Calculated properties

With r2SCAN+rVV10 with HSE06 band edges, we obtain for the cubic ZrO₂(110)/tetragonal BaTiO₃(110) interface a valence offset (film less substrate) of -0.145 eV and a conduction offset (film less substrate) of 1.57 eV. With r2SCAN+rVV10 with HSE06 band edges, we obtain for the NaI(100)/cubic SrZrO₃(100) interface a valence offset (film less substrate) of 0.549 eV and a conduction offset (film less substrate) of 0.168 eV.